First-principles data

LDA gives wurtzite Al0.75Sc0.25N containing 16.7 at.% indium relative to total cations (cell and ions relaxed to zero stress, single Al28Sc12In8N48 SQS cell) a longitudinal sound speed along c at open circuit of 8.05 km/s.